Computed values

With PET-MAD-S 1.6 (machine-learned potential), we obtain for BaAlGa (P-6m2, no. 187) a frequency of the lowest Γ-point optical mode (negative values denote imaginary frequencies) of 91.05 1/cm.